In experiments on NiS (phase not stated), the ordered moment is 1.7 μB (for Ni, antiferromagnetic phase, absolute moment). With BEEF-vdW, we obtain for millerite (nickel(II) sulfide) a spin moment of Ni of 0.00 μB.